formula, space group, case, theory, result
Pt2HfSe6, C2/m, -, PBE+D3(BJ), average layer spacing d_avg 5.704 angstrom
Zn2CuAs2O8, P-1, "(001) slab, thickness t = 6.3 Å", r2SCAN, surface formation energy 0.4 J m⁻²